{"compound": "amorphous InGaZnO4 cooled from the melt at 270 K/ps", "system": "In atom (bonded to 5 O at 2.07 to 2.38 Å), defect-free, quenched sample 7", "method": "r2SCAN with semicore states", "remark": "such values missed their lab check, which had only other elements; a learned potential made the glass", "QCC C_Q for In-115 [MHz]": 427}
{"compound": "amorphous In-Zn oxide (In:Zn = 1:2)", "system": "In atom (with a share of the trapped electrons; neighbours O at 2.20, 2.21 and 2.23 Å; H at 2.44 Å; nearest metal In at 2.96 Å; 1.91 Å from the defect) at an O vacancy holding one H (charge -1; as H on metal; the missing O was bonded to 4 In; nearest metals In at 1.9 Å, In at 2.2 Å, In at 2.3 Å, In at 2.7 Å and Zn at 2.9 Å)", "method": "LAK on r2SCAN geometries", "remark": "such values missed their lab check, which had only other elements; a learned potential made the glass; it may ionize in a larger cell; metals trap two of the electrons, and in HSE06 such forms are almost never as stable as charge +1", "QCC C_Q for In-115 [MHz]": 285, "asymmetry parameter of the nuclear quadrupole interaction": 0.89}
{"compound": "amorphous In-Ga-Zn oxide (In:Ga:Zn = 1:1:2)", "system": "In atom (bonded to 5 O at 2.05 to 2.28 Å), defect-free, quenched sample 5", "method": "HSE06 on r2SCAN geometries", "remark": "such values missed their lab check, which had only other elements; a learned potential made the glass", "QCC C_Q for In-115 [MHz]": 318}
{"compound": "glassy In2O3", "system": "In atom (bonded to 5 O; 3.90 Å from the defect) at interstitial H (charge -1; as a hydroxyl; nearest metals In at 2.7 Å, In at 2.8 Å, In at 2.9 Å, In at 3.0 Å and In at 3.1 Å)", "method": "HSE06 on r2SCAN geometries", "remark": "such values missed their lab check, which had only other elements; a learned potential made the glass; it may ionize in a larger cell; metals trap two of the electrons, and in HSE06 such forms are almost never as stable as charge +1", "QCC C_Q for In-115 [MHz]": -209}
{"compound": "non-crystalline In–Ga–Zn oxide with [In]:[Ga]:[Zn] = 2:2:1", "system": "In atom (bonded to 5 O; to 6 O without the defect; 3.83 Å from the defect) at interstitial H (charge -1; as H on metal; nearest metals Ga at 1.6 Å, In at 1.9 Å, Ga at 2.7 Å, Zn at 3.1 Å and Ga at 3.2 Å)", "method": "DFT-r2SCAN", "remark": "such values missed their lab check, which had only other elements; a learned potential made the glass; usually not the lowest form at this charge", "QCC C_Q for In-115 [MHz]": -123, "asymmetry parameter of the nuclear quadrupole interaction": 0.47}
{"compound": "a-InZnO (In:Zn = 1:1)", "system": "In atom (bonded to 5 O at 2.01 to 2.38 Å), defect-free, quenched sample 2", "method": "LAK on r2SCAN geometries", "remark": "such values missed their lab check, which had only other elements; a learned potential made the glass", "QCC C_Q for In-115 [MHz]": -380}
{"compound": "non-crystalline In–Ga–Zn oxide with [In]:[Ga]:[Zn] = 4:1:1", "system": "In atom (bonded to 6 O at 2.07 to 2.50 Å), defect-free, quenched sample 2", "method": "LAK on r2SCAN geometries", "remark": "such values missed their lab check, which had only other elements; a learned potential made the glass", "QCC C_Q for In-115 [MHz]": 181}
{"compound": "a-InGaO (In:Ga = 3:1)", "system": "In atom (with a share of the trapped electrons; neighbours O at 2.11, 2.12, 2.17 and 2.19 Å; nearest metal Ga at 2.91 Å; 2.16 Å from the defect) at an O vacancy (charge 0; the missing O was bonded to 2 In and 1 Ga; nearest metals Ga at 1.6 Å, In at 2.2 Å, In at 2.6 Å, Ga at 3.0 Å and In at 3.6 Å)", "method": "DFT-r2SCAN", "remark": "such values missed their lab check, which had only other elements; a learned potential made the glass", "QCC C_Q for In-115 [MHz]": -154, "asymmetry parameter of the nuclear quadrupole interaction": 0.70}
{"compound": "non-crystalline In–Ga–Zn oxide with [In]:[Ga]:[Zn] = 5:1:3", "system": "In atom (bonded to 6 O at 2.09 to 2.23 Å), defect-free, quenched sample 3", "method": "DFT-r2SCAN", "remark": "such values missed their lab check, which had only other elements; a learned potential made the glass", "QCC C_Q for In-115 [MHz]": 151, "asymmetry parameter of the nuclear quadrupole interaction": 0.84}
{"compound": "a-InGaO (In:Ga = 1:1)", "system": "In atom (bonded to 4 O; to 5 O without the defect; 3.87 Å from the defect) at an O vacancy (charge 0; the missing O was bonded to 1 In and 2 Ga; nearest metals Ga at 1.5 Å, Ga at 1.6 Å, In at 2.3 Å, In at 3.5 Å and Ga at 3.6 Å)", "method": "HSE06 on r2SCAN geometries", "remark": "such values missed their lab check, which had only other elements; a learned potential made the glass; includes a lasting rearrangement of the glass", "QCC C_Q for In-115 [MHz]": -329}
{"compound": "non-crystalline In–Ga–Zn oxide with [In]:[Ga]:[Zn] = 3:1:2", "system": "In atom (bonded to 6 O at 2.13 to 2.33 Å), defect-free, quenched sample 1", "method": "r2SCAN with semicore states", "remark": "such values missed their lab check, which had only other elements; a learned potential made the glass", "QCC C_Q for In-115 [MHz]": -216}
{"compound": "non-crystalline In–Ga–Zn oxide with [In]:[Ga]:[Zn] = 4:2:3", "system": "In atom (bonded to 5 O; 3.10 Å from the defect) at interstitial H (charge +1; as a hydroxyl; nearest metals Zn at 2.5 Å, In at 2.6 Å, In at 2.9 Å, In at 3.1 Å and Ga at 3.2 Å)", "method": "HSE06 on r2SCAN geometries", "remark": "such values missed their lab check, which had only other elements; a learned potential made the glass", "QCC C_Q for In-115 [MHz]": -350}
{"compound": "amorphous In-Ga-Zn oxide (In:Ga:Zn = 1:2:1)", "system": "In atom (bonded to 6 O at 2.08 to 2.44 Å), defect-free, quenched sample 2", "method": "LAK on r2SCAN geometries", "remark": "such values missed their lab check, which had only other elements; a learned potential made the glass", "QCC C_Q for In-115 [MHz]": 173}
{"compound": "non-crystalline In–Ga–Zn oxide with [In]:[Ga]:[Zn] = 10:1:1", "system": "In atom (neighbours O at 2.00, 2.10, 2.12 and 2.21 Å; H at 1.96 Å; nearest metal In at 3.05 Å; 1.96 Å from the defect) at an O vacancy holding one H (charge +1; as H on metal; the missing O was bonded to 4 In; nearest metals In at 2.2 Å, In at 2.2 Å, In at 2.3 Å, In at 2.3 Å and In at 3.4 Å)", "method": "DFT-r2SCAN", "remark": "such values missed their lab check, which had only other elements; a learned potential made the glass", "QCC C_Q for In-115 [MHz]": 214, "asymmetry parameter of the nuclear quadrupole interaction": 0.69}
{"compound": "non-crystalline In–Ga–Zn oxide with [In]:[Ga]:[Zn] = 2:1:1", "system": "In atom (bonded to 6 O; 2.59 Å from the defect) at interstitial H (charge -1; as a hydroxyl; nearest metals Zn at 2.4 Å, Zn at 2.5 Å, In at 2.6 Å, In at 2.8 Å and In at 3.0 Å)", "method": "HSE06 on r2SCAN geometries", "remark": "such values missed their lab check, which had only other elements; a learned potential made the glass; metals trap two of the electrons, and in HSE06 such forms are almost never as stable as charge +1; the sign means little, as η is near 1", "QCC C_Q for In-115 [MHz]": 184}
{"compound": "amorphous In-Ga oxide (In:Ga = 2:1)", "system": "In atom (bonded to 6 O; 3.83 Å from the defect) at interstitial H (charge -1; as H on metal; nearest metals Ga at 1.8 Å, In at 1.8 Å, In at 2.9 Å, Ga at 3.0 Å and Ga at 3.3 Å)", "method": "LAK on r2SCAN geometries", "remark": "such values missed their lab check, which had only other elements; a learned potential made the glass; usually not the lowest form at this charge", "QCC C_Q for In-115 [MHz]": 101}
{"compound": "amorphous In-Zn oxide (In:Zn = 2:1)", "system": "In atom (bonded to 6 O at 2.13 to 2.36 Å), defect-free, quenched sample 2", "method": "DFT-r2SCAN", "remark": "such values missed their lab check, which had only other elements; a learned potential made the glass", "QCC C_Q for In-115 [MHz]": -208, "asymmetry parameter of the nuclear quadrupole interaction": 0.31}
{"compound": "non-crystalline In–Ga–Zn oxide with [In]:[Ga]:[Zn] = 1:4:1", "system": "In atom (bonded to 5 O at 2.04 to 2.39 Å), defect-free, quenched sample 1", "method": "HSE06 on r2SCAN geometries", "remark": "such values missed their lab check, which had only other elements; a learned potential made the glass", "QCC C_Q for In-115 [MHz]": -235}